DFT results

LaYPS [I4_1md]; DFT (r2SCAN); calculated bandgap energy: 0.0 eV